Simulation summary

| Compound | Symmetry | Method | Remark | net magnetization [Bohr magnetons per atom] |
|---|---|---|---|---|
| tetragonal Pt3TlAs | P4mm | DFT-r2SCAN | - | 0.00 |
| trigonal GaSi6SCl | P3m1 | vdW-DF-cx | - | 0.00 |
| rhombohedral In2NbS2 | R3m | DFT (LDA) | - | 0.00 |
| KNa4(CN2)2(N3) | C2/m | DFT-r2SCAN | - | 0.00 |
| rhombohedral CaGaAlAs2 | R3m | r2SCAN+rVV10 | - | 0.00 |
| monoclinic CaAsO2Cl | P21/m | DFT-r2SCAN | - | 0.00 |
| rhombohedral strontium tellurite (SrTeO3) | R3m | DFT-HSE06 | - | 0.00 |
| orthorhombic Rb2GeO3 | Cmc21 | DFT-r2SCAN | - | 0.00 |
| tetragonal CaPd2Al2 | P4/nmm | DFT-PBEsol | - | 0.00 |
| tetragonal TiTa4C5 | I4/m | DFT-r2SCAN | - | 0.00 |
| trigonal molybdenum sulfoselenide (MoSeS) | P3m1 | r2SCAN+rVV10 | - | 0.00 |
| tetragonal Na6OSe2 | I4/mmm | HSE06+D3 | - | 0.00 |
| orthorhombic BaPdTi2O6 | Cmmm | r2SCAN+rVV10 | - | 0.00 |
| monoclinic BeP2O4F4 | C2/c | DFT-r2SCAN | - | 0.00 |
| orthorhombic NbMo2NiB3 | Cmcm | r2SCAN+rVV10 | - | 0.00 |
| trigonal Li3Pd2Cu | P-3m1 | DFT-r2SCAN | - | 0.00 |
| orthorhombic Sr2AgSi3 | Fmmm | DFT-r2SCAN | - | 0.00 |
| orthorhombic InTiTaN4 | Ima2 | DFT-r2SCAN | - | 0.00 |
| cubic Li2InSb | Fm-3m | DFT-HSE06 | - | 0.00 |
| NaPb5 | Cmmm | DFT-r2SCAN | - | 0.00 |
| Li2Be2AsP | P4/nmm | DFT-r2SCAN | - | 0.00 |
| rhombohedral LiCuCl2 | R-3m | DFT-r2SCAN | - | 0.00 |
| ScRh6Ir2 | Immm | DFT-r2SCAN | the magnetic order is undecided | 0.12 |
| TiCrRu2As2 | R3m | DFT-r2SCAN | - | 0.00 |
| cubic PdSiSe | P213 | DFT (LDA) | - | 0.00 |
| monoclinic BSeBr | P21/c | r2SCAN+D4 | - | 0.00 |
| trigonal NaAl2Si2 | P-3m1 | r2SCAN+rVV10 | - | 0.00 |
| monoclinic CaP2Br2 | P21 | r2SCAN+rVV10 | - | 0.00 |
| NaCl-type thallium monobromide | - | rev-vdW-DF2 | - | 0.00 |
| cubic PdZnAs | F-43m | DFT-r2SCAN | - | 0.00 |
| tetragonal silver mercuric iodide (Ag2HgI4) | I-4 | HSE06+D3 | - | 0.00 |
| Mo2Pb9S4 | P-3m1 | r2SCAN+rVV10 | - | 0.00 |